Calculated properties

| formula | space group | case | functional | remark | result |
|---|---|---|---|---|---|
| intermetallic Ta4Cr | I4/m | - | r2SCAN | - | density of states within about 0.2 eV of the Fermi energy 1.024 states/eV per atom |
| intermetallic BaPdGa | P2_13 | - | LDA | doubtful: it includes the strain energy of another functional's geometry | heat of formation -0.66 eV per atom |
| AsInSeZn | R3m | - | HSE06 | - | computed Eg 0.95 eV |
| intermetallic YPtGa4 (110) surface | Cmcm | film thickness 8.1 Å | HSE06 | - | E_vac − EF 3.84 eV |